Simulation summary

the reaction CH3C(CH)CHC(CH)CH3* → CH3C(C)CHC(CH)CH3* + H* on Ru(10-15) / RPBE//rev-vdW-DF2 (remark: not checked against measurements) / reaction energy for separately adsorbed reactants and products -0.29 eV
H-transfer step from adsorbed CH₃CH₂OH to the Ni(111) surface, CH₃CH₂OH* → CH₃CHOH* + H* / RPBE//rev-vdW-DF2 (remark: not checked against measurements) / reaction energy for separately adsorbed reactants and products 0.38 eV
amorphous SiO₂ with 4.1×10¹⁴ OH/cm², reaction O-H* + Mo(NMe2)4 → O-Mo(NMe2)3* + HNMe2 (Mo(NMe2)4 = tetrakis(dimethylamido)molybdenum) at a full inhibitor layer of (dimethylamino)trimethylsilane (bound by SiMe3(NMe2) + H* → SiC3H9* + C2H7N; 2.8 per nm²), slab cell with a surface area of 1.45 nm² / optB88-vdW//r²SCAN+rVV10 (remark: not checked against measurements; one patch of a glass that a learned potential made; the slab has a lower form) / ΔE, separated reactants → adsorbed products 0.95 eV / ΔEr for non-interacting reactants going to non-interacting products 0.55 eV
surface reaction between Al(CH₃)₃Cl* and MoO₂Cl* giving Al(CH₃)₂Cl* and MoO₂(CH₃)Cl* on molybdenum (110) / rev-vdW-DF2 (remark: this method puts whole depositions too far uphill; a pose with a barely broken bond is lower) / reaction energy for separately adsorbed reactants and products -0.90 eV
disordered RuO₂ layer on Ru(0001), with 3.8 OH per nm² (a model of ruthenium's native oxide), reaction Ru(tmm)(CO)3 → Ru(tmm)(CO)2* + CO (Ru(tmm)(CO)3 = tricarbonyl(trimethylenemethane)ruthenium) at a full inhibitor layer of bis(dimethylamino)dimethylsilane (bound by SiMe2(NMe2)2 + H* → SiC4H12N* + C2H7N; 1.9 per nm²), less one molecule per cell,, slab cell with a surface area of 1.57 nm² / optB88-vdW//r²SCAN+rVV10 (remark: not checked against measurements; its electronic state is in doubt; one patch of a glass that a learned potential made) / ΔE, separated reactants → adsorbed products -0.23 eV / ΔEr for non-interacting reactants going to non-interacting products 0.13 eV
SiH₃SiHSiH₃* → SiH₃SiH* + SiH₃* over the Si-terminated (011) facet of IrSi (b < a < c) / rev-vdW-DF2 (remark: not checked against measurements; an adsorbate has partly split) / reaction energy for separately adsorbed reactants and products -0.75 eV
Ti(0001) bearing 0.8 terrace F per nm², etch step *TiF2 + *F → TiF3(g) (the Ti is an adatom, and takes F from the terrace), A = 1.19 nm² per surface cell / RPBE//r²SCAN+rVV10 (remark: not checked against measurements; its electronic state is in doubt; r2SCAN+rVV10's magnetism here may be an artefact) / energy change of the surface reaction up to the adsorbed products, without desorption 0.53 eV
reaction SiI* + H* → HI* + Si* on Si-terminated tetragonal MoSi2(112) precovered with 7.3 Si per nm², lateral cell area: 1.24 nm² / optB88-vdW//rev-vdW-DF2 (remark: not checked against measurements; the surface itself rearranges; the layer rearranges into a lower form than its reference; an adsorbed state may be short-lived; the search may have missed a lower arrangement of the layer) / reaction energy for separately adsorbed reactants and products 1.39 eV